DFT results

With PBEsol + non-self-consistent spin-orbit coupling on rescaled r²SCAN geometries, we obtain for Si1 Ta2 (space group #140) a Fermi-level density of states D(EF) of the bulk crystal of 0.335 states/(eV atom).